Simulation summary

ωB97X-D3(BJ) gives the gas-phase protolysis SiH(N(CH3)2)3 + CH3SH → SiH(N(CH3)2)2(SCH3) + HN(CH3)2 a molar reaction entropy Δ_rS at T = 298 K and p = 1 bar of 13.7 J/(mol K) and a zero-point vibrational energy contribution to the heat of reaction of 9.0 kJ mol⁻¹. HSE06 ΔSCF on r2SCAN+rVV10 geometries predicts that a Cl atom (in Cl2Ta; bonded to Ta; accepting an H bond from O) of the adsorbed product of the step O-H* + (O)2TaCl3* → (O)3TaCl2* + HCl (earlier: TaCl5 binds at O-H and loses Cl as HCl, then the grafted group loses Cl as HCl to another O-H) on amorphous SiO2 with 4.1 OH groups/nm² (surface coverage 0.69 nm⁻²) (remark: not checked against measurements; one small patch, and a learned potential made the glass; the surface is metastable, as it has a lower form; the product may have lower forms) has a Cl 2p3/2 core-level shift vs. the mean of the 5 Cl atoms bonded to Ta in gas-phase TaCl5 of -0.98 eV. r2SCAN gives SiGe (space group F-43m) doped with 7.3×10²⁰ cm⁻³ Se occupying 3.12% of the Ge sublattice (ordered alloy host, periodically repeated neutral impurities of -43m point symmetry, r2SCAN lattice of the dopant-free host) (remark: not checked against measurements) a mean Se nearest-neighbour bond length of 2.554 Å, a shift of Se away from its nominal lattice site of 0.00 Å and an average nearest-neighbor distance of the replaced atom in the undoped crystal of 2.402 Å. BEEF-vdW on rev-vdW-DF2 geometries gives an ordered monolayer of the amine C12H27N (R-NH2 → RNH2*, R = dodecyl) on rutile SnO2, clean (110) surface (remark: not checked against measurements; sensitive to the slab's thickness; a small difference, which magnifies errors) a ΔE_rxn per additional molecule for a coverage change from 2.33 to 3.11 nm⁻² (exothermic if negative) of -1.3 eV. r2SCAN+rVV10 predicts that the reaction N-H* + Ti(OEt)4 → N-Ti(OEt)3* + EtOH (first ligand exchange) on β-Si3N4(0001) (NH2: 6.0/nm², NH: 6.0/nm²) (lateral cell size 1.50 nm²) has a zero-point energy correction to the activation barrier from the adsorbed state of -0.13 eV, a zero-point vibrational energy (ZPVE) correction to the transition state energy with respect to the isolated reactants of -0.09 eV, a change in zero-point energy upon adsorption, before any reaction of 0.04 eV and a change in zero-point energy from isolated reactants to isolated products of -0.01 eV. PBEsol gives the band of the rock of CH3 bonded to Si (the higher in wavenumber of 2 such; 3 modes per cell) at the reacting site after the step O-H* + SiMe3(NMe2) → O-SiMe3* + HNMe2 on hydroxylated (-111) surface of monoclinic ZrO2 with 4.5 bridging OH groups per nm² (A_cell = 1.3 nm²) (remark: such values missed their lab check in r2SCAN+rVV10; the product may have lower forms) an intensity-weighted mean harmonic frequency of 827 cm^-1. r2SCAN+rVV10 gives antipolar orthorhombic (Pbca) Hf0.5Zr0.5O2 with S on 1.56% of the anion sites (fully relaxed Hf16Zr16O63S supercell, one special quasi-random structure) (remark: not checked against measurements) a minimum pseudocubic lattice parameter of 5.032 Å, a pseudocubic lattice parameter b_pc, with a_pc ≤ b_pc ≤ c_pc of 5.074 Å and a largest pseudocubic lattice parameter of 5.257 Å. PBE0-D3(BJ)/SMD//B3LYP-D4 predicts that germanium–germanium bond cleavage of Ge(OGeH3)(GeH3)2–GeH3 by OH⁻ in water, modelling germanium under its native oxide (extra explicit H2O: 3, etchant: 1 mol/L, pathway: direct, no adduct) (remark: this method missed its lab check; no saddle was found, so a constrained structure stands in for it) has a ΔG(TS1) vs. separated reactants (Ge-O forms, Ge-Ge breaks, 25 °C) of 82.7 kJ mol⁻¹. RPBE on r2SCAN geometries predicts that a bismuth substitutional on titanium (Bi_Ti) in AlTi2C (P6_3/mmc) (remark: not checked against measurements) has a solution energy of Bi relative to bulk Bi and bulk Ti of 4.76 eV. B3LYP-D4/C-PCM gives rupture of the Sc-N linkage in the Sc(OH)F(H2O)-NHSc(OH)2(H2O) cluster (a model of ScN) by H2O2 with its O-O bond intact, in water (3 extra explicit H2O, [etchant] = 1 M, incoming ligand coordinates to the metal first) (remark: this method missed its lab check; the metal has fewer neighbors than in many solids, so may react far more easily than its film; the metal may hold too few waters; ωB97M-V's barriers on metals are below measured ones; forms with a further bridge, which can be much lower, were left out) a Gibbs energy change at 25 °C on going from the structure at the foot of the ωB97M-V barrier to the one at its top of 54.4 kJ mol⁻¹. RPBE on r2SCAN geometries gives In substituting for W in amorphous Ta40W35Si25 (arithmetic mean over sites) (remark: not checked against measurements; a learned potential made the glass; only 1 site gave a value; sites were chosen for an easy hop of the host's atom) a defect-pair binding energy with a neighbouring V_W (positive: attractive, negative: repulsive) of 0.07 eV, a migration energy for exchange with a neighbouring W vacancy of 0.94 eV and an E_a(vacancy hop) − E_a(W self-hop), from barrier difference minus vacancy binding of -1.71 eV. optB88-vdW//rev-vdW-DF2 gives adsorbed Mo(PF3)6 splitting into adsorbed Mo(PF3)5 and PF3 on tetragonal MoSi2(110) with Mo/Si termination (remark: the same calculation in rev-vdW-DF2 missed its lab check; only an estimate, as no saddle converged) a reaction barrier measured from the adsorbed reactant of 1.15 eV and a TS energy vs. gas-phase reactant of 0.36 eV. r2SCAN+rVV10//rev-vdW-DF2 predicts that H transfer from adsorbed CH3CH(CH3)NC(CH2)NCH(CH2)CH2 to the Ni/Si-terminated NiSi(010) surface (unit cell with b < a < c) to give CH3C(CH3)NC(CH2)NCH(CH2)CH2* and H* (remark: the same calculation in rev-vdW-DF2 missed its lab check) has a reaction barrier measured from the adsorbed reactant of 1.07 eV. PW6B95-D3(BJ)//ωB97X-D3(BJ) predicts that the gas-phase ligand exchange InH(CH3)2 + AlH3 → InH2(CH3) + AlH2(CH3) (remark: not checked against measurements) has a ΔH_rxn at 298 K of -24.3 kJ mol⁻¹. r2SCAN gives a zirconium substitutional on cadmium (Zr_Cd) in cubic CdTe (charge +2, atom: Cd with 4 Te at 2.81 to 2.98 Å, 4.7 Å from the defect) a Cd Bader charge q (ground state) of 0.60 e and a change in Cd Bader charge relative to the perfect crystal of 0.00 e. PBE0-D3(BJ)//ωB97X-D3(BJ) predicts that the gas-phase dissociative ionization e⁻ + MnCp(CO)(OH2) → MnCp(CO)⁺ + H2O + 2 e⁻ (remark: not checked against measurements; a ground state's spin is unsure) has a thermochemical threshold at 0 K of 6.44 eV. rev-vdW-DF2 predicts that the reaction Si3H8* + Cl* → SiH3SiH2SiH2* + HCl* on Ru/Si-terminated CsCl-type RuSi(110) precovered with 7.2 Cl per nm² (lateral cell area: 0.97 nm²) (remark: this method missed its lab check on clean surfaces' barriers; the barrier may be too high, as the path starts above the reactants' lowest state; the layer rearranges into a higher form than its reference, and a lower one may exist; the barrier may be too low, as DFT didn't follow the whole path; the clean surface was searched harder than the layer; it binds differently on the clean surface) has a transition-state energy relative to that on the clean surface, both referenced to the gas phase of 3.45 eV. one-shot HSE06 on r2SCAN+rVV10 orbitals and geometries predicts that a free-standing HfO2 slab (parent phase: polar orthorhombic Pca21, orientation: (010), cation layers: 6) (polar axis along c, each face with 1 extra O in peroxide form per 26 Å² surface cell) (remark: not checked against measurements; the bare film is only metastable) has an adsorption energy per O atom as peroxide, relative to the bare film and O2 (negative if favorable) of 0.227 eV and a shift in bulk-based ionization potential from the bare-slab value (averaged over both surfaces) of -0.03 eV. PBE0-D3(BJ)//ωB97X-D3(BJ) predicts that the gas-phase abstraction Nb(CH3O)5 + CH3 → Nb(CH3O)4(HCHO) + CH4 (remark: the same calculation in ωB97M-V missed its lab check on activation energies) has an enthalpy of the doublet transition state relative to the separated reactants at 298 K of 23.3 kJ mol⁻¹. ωB97M-V/SMD//B3LYP-D4 predicts that the first intermediate in the aqueous cleavage of the Si-N bond of SiF3-NHCH3 (a cluster model of SiCN) by acid hydrolysis with H3O⁺ (3 further explicit waters, etchant at 1 mol/L, associative path; at this point: adduct) has a WBI(Si–N_leaving) of 0.49, an IAO atomic charge at the Si centre of 2.05 e, an IAO charge on the leaving N of -0.63 e and a WBI(Si–O, new bond) of 0.54. G0W0@ωB97X-D3(BJ)//ωB97X-D3(BJ) predicts that gaseous MoF5(NiPr2) (name: (diisopropylamido)pentafluoromolybdenum) (remark: not checked against measurements) has a binding energy of occupied level 7, counted from the highest, with levels of like energy grouped of 13.7 eV, a binding energy of occupied level 8, counted from the highest, with levels of like energy grouped of 13.8 eV, a binding energy of occupied level 9, counted from the highest, with levels of like energy grouped of 14.0 eV, a binding energy of occupied level 10, counted from the highest, with levels of like energy grouped of 14.3 eV, a binding energy of occupied level 11, counted from the highest, with levels of like energy grouped of 14.4 eV and a binding energy of occupied level 12, counted from the highest, with levels of like energy grouped of 14.6 eV. harmonic transition-state theory on r2SCAN+rVV10//rev-vdW-DF2 gives the reaction Al(N(CH3)2)2(dmap)* → Al(N(CH3)2)2* + dmap* on Al-terminated Ni2Al3(10-11) (dmap: 1-dimethylamino-2-propoxide) (remark: the same calculation in rev-vdW-DF2 missed its lab check on barriers; the barrier may be too low, as DFT didn't follow the whole path) a lg(k_fwd/s⁻¹) at 200 °C of 6.3, a lg(k_fwd/s⁻¹) at 300 °C of 7.5, a lg(k_fwd/s⁻¹) at 400 °C of 8.4, a log₁₀(k_−1/s⁻¹), reverse step, per site with θ = 1 for each reacting adsorbate, T = 300 °C of 6.2 and a log10 of the reaction probability per gas-surface collision at 300 °C of 0.0. LAK on r2SCAN geometries gives a Ga atom (bonded to 4 O; to 5 O without the defect; 2.38 Å from the defect) at an O vacancy holding one H (charge +1; as H on metal; the missing O was bonded to 2 In and 2 Ga; nearest metals Ga at 1.9 Å, In at 2.3 Å, Ga at 2.4 Å, In at 2.5 Å and Ga at 3.4 Å) in indium gallium oxide (amorphous, 3 In per 1 Ga) (remark: such values missed their lab check; a learned potential made the glass; the structure isn't a minimum in HSE06; includes a lasting rearrangement of the glass) a ⁷¹Ga quadrupole coupling constant (C_Q) of 16.6 MHz. RPBE + harmonic transition-state theory on rescaled rev-vdW-DF2 geometries and vibrations predicts that inward diffusion of B at the Si-terminated PtSi(011) surface (axes b < a < c, 1.3 B atoms/nm², from its most stable site on the surface to that up to 2.37 Å deep) (remark: not checked against measurements; metastable, as a structure with a displaced host atom lies lower; a lower route may have been missed; a lower minimum on the outer side makes the barrier from there higher; the saddle leads to a state with a displaced host atom) has a log₁₀ rate constant (s⁻¹) at 200 °C of 0.1, a log₁₀ rate constant (s⁻¹) at 300 °C of 2.4 and a log₁₀ rate constant (s⁻¹) at 400 °C of 4.0. PBEsol predicts that a rock-salt SrO supercell with 2 of its 16 Sr atoms replaced by Be (single SQS, zero stress, space group P-1) (remark: not checked against measurements) has a lowest zone-centre optical mode frequency (32-atom cell, LO–TO splitting neglected) of 73 cm^-1 and a highest optical phonon frequency at q = 0 (32-atom cell, no non-analytical correction) of 814 cm^-1. PBEsol predicts that the band of the symmetric C-H stretch of CH3 bonded to N (4 modes per cell) at the reacting site after the step Ti(NMe2)4 → Ti(NMe2)3* + NMe2* on pristine Ru(0001) (A_cell = 1.0 nm²) (remark: the product may have lower forms) has a mean bond distance of the stretching bonds of 1.115 Å. RPBE//rev-vdW-DF2 gives the cleavage of adsorbed CH3CH2OH to adsorbed CH3CH2O plus adsorbed H on Mo(110) precovered to 1.1 PhMe per nm² (lateral cell area: 1.75 nm²) (remark: any barrier to entering the layer is left out) a TS energy vs. gas-phase reactant of 0.25 eV. LC-ωPBE-D3(BJ)/SMD//B3LYP-D4 predicts that aqueous-phase scission of the silicon–germanium bond in Si(GeH3)(OH)F-GeH3 (a molecular model for SiGe) by the F⁻ ion (explicit solvation by 3 further H2O, 1 mol dm⁻³ etchant, by an associative mechanism) (remark: this method missed its lab check; the change with temperature is unreliable; ωB97M-V's barriers for Ge and SiGe are far above those from measured etch rates) has a log₁₀(k_TST/s⁻¹) per bond (80 °C, [etchant] = 1 M) of 3.2. r2SCAN predicts that interstitial indium (In_i) diffusion in zircon-type ZrSiO4 (path: the lowest for long-range travel along one line, charge +3) (remark: a rival form or path lies close; not checked against measurements) has a lowest eigenvalue of the saddle-point elastic dipole tensor relative to the orientation-averaged ground state (positive for lattice expansion) of -20.4 eV, a ΔP_2 (ΔP_1 ≤ ΔP_2 ≤ ΔP_3), principal values of the saddle-point elastic dipole minus the orientation-averaged ground-state dipole, positive = expansive of 4.4 eV and a largest eigenvalue of ΔP_ij = P_ij(saddle) − ⟨P_ij(ground state)⟩ averaged over orientations (positive for lattice expansion) of 6.5 eV. CCSD(T)//ωB97X-D3(BJ) gives the loss of C2H4 from SnF4(C2H4) to give SnF4 in the gas phase (remark: not checked against measurements) a ΔE_diss(0 K) of 0.30 eV. LAK on r2SCAN geometries predicts that an O atom (bonded to 1 In, 1 Ga and 2 Zn at 1.86 to 2.18 Å) in a-InGaZnO4 obtained at a quenching rate of 3 K ps⁻¹ (pristine structure from quench run 6) (remark: such values missed their lab check; a learned potential made the glass; the sign means little, as η is near 1) has a C_Q(¹⁷O) of -3.29 MHz. rev-vdW-DF2//r2SCAN+rVV10 predicts that the reaction S(g) → S(surface) on initially bare Si(100), with buckled dimers (p(2×2)), after adsorbing 0.8 S per nm² (1.18 nm² cell) (remark: r2SCAN+rVV10 missed its lab check on metals) has an integral reaction energy at this coverage, averaged from zero coverage of -4.81 eV.